Calculated properties

monoclinic HfO2, Si_Hf–Ta_Hf pair, q = 0, point group C1 by RPBE at r2SCAN's lattice -> mean distance from Si to 3 O neighbours (for the defect's Si) 1.703 Å